Simulation summary

crystal  space group  method  computed electronic band gap [eV]  measured
NbTi4Te8  C2/m  r2SCAN+rVV10  0.0  -
MgLi2GeTe4  I-4  HSE06 hybrid DFT  1.9  -
alpha-quartz beryllium difluoride  P3_121  HSE06 hybrid DFT  10.9  -
Nb3AlO9  P-6c2  HSE06 hybrid DFT  5.4  -
BaSiTeO6  P312  HSE06 hybrid DFT  5.3  -
Pb7SiTe8  Fm-3m  r2SCAN+rVV10  0.6  -
Ca3Pd4P4  Immm  r2SCAN meta-GGA  0.0  -
Zn3HgTe4  I-42m  GW (G0W0@HSE06)  1.9  -
SnGeSe2  Pmc21  HSE06 hybrid DFT  1.1  -
cristobalite-like germanium(IV) selenide  I-42d  HSE06 hybrid DFT  2.4  GeSe2 (amorphous, glass): optical gap = 2.24 eV (approximate)
TiZrC2  R-3m  r2SCAN meta-GGA  0.0  -
ZnBa2Se3  Pnma  G0W0 with spin-orbit coupling  3.1  -